Simulation summary

Q: What does PBEsol give for InPd₄Au (Cmmm)?
A: The min. optical phonon freq. at Γ (imag. as negative) is 102.3 cm-1.

Task: estimate the HSE06 result for HgZnMg₂SSe₃ (Pm) (pressure: 1 GPa).
Answer: lattice parameter a 6.720 Å, b 4.125 Å, cell parameter along the c axis 7.176 Å, theoretical density 4.872 g/cm^3, mean NN distance 2.463 Å and shortest bond length from S to its first coordination sphere 2.435 Å

Q: What does LDA give for a freestanding sheet of BiOI (bismuth(III) oxyiodide) (biaxial in-plane strain ε = +2.25%)?
A: The electron affinity χ is 5.2 eV.

Q: What does r²SCAN give for Ag₆SeO₆ (R3̄) ((112̄0) biaxial strain, ε = -2%)?
A: The strain energy per atom is 2.927 meV/atom and the mean in-plane stress (negative in compression) is -1.617 GPa.

Task: estimate the r2SCAN-L result for AlIn₂PAs₂ (Pm) (uniaxial strain ∥ [001]: +1%).
Answer: calculated direct band gap 0.668 eV

Task: estimate the PBEsol result for CuW₆Ta (P4/mmm).
Answer: B0 283 GPa

Task: estimate the r²SCAN result for a freestanding sheet of WS₂ (tungsten(IV) sulfide) (biaxial in-plane strain ε = -0.5%).
Answer: VBM depth below vacuum 5.9 eV

Task: estimate the PBEsol result for Bi₂Ge₂O₇ (Fd3̄m) (uniaxial strain ∥ [001]: -1.2%).
Answer: effective mass of electrons 0.57 m0